SrMg2Y in P4/mmm, (110) surface, 8.4 Å film | DFT-LDA | work function: 3.2 eV
TiRh in Cmcm, No. 63 | DFT (r2SCAN) | density of states within about 0.2 eV of the Fermi level: 0.535 states/eV per atom
Sr2P2O7 in C2/m, No. 12 | HSE06+BSE | binding energy of the lowest direct exciton: 0.957 eV | energy of the lowest bright exciton: 5.977 eV | refractive index at 589 nm with excitons: 1.711
fluorite-type PtSn2 in Fm-3m, No. 225, Ru on the Pt site, 1 in 8 | HISS (remark: doubtful) | density of states within about 0.4 eV of the Fermi level: 0.193 states/eV per atom
SrMg4Ge3 in P4/mmm, No. 123, neutral vacant Ge site (5-fold site), 32-atom cell, from the pure elements | DFT (PBEsol) | formation energy: 1.6 eV
Pd9AuSn2 in P4/mmm, No. 123, neutral Sn on the Pd site (site 1 of 4), 24-atom cell, from the pure elements | MS1 (remark: doubtful: it includes the strain energy of another functional's geometry) | formation energy: -1.9 eV
Sc3VO7 in C222_1, No. 20, Zr on the vanadium site, 1 in 4 | DFT-LDA (remark: doubtful: it includes the strain energy of another functional's geometry) | substitution energy: -0.3 eV
Ag3Sn in I4/mmm, Zn substituting for Ag (site 1 of 2), 1 in 24 | DFT (r2SCAN) | density of states within about 0.4 eV of the Fermi level: 0.284 states/eV per atom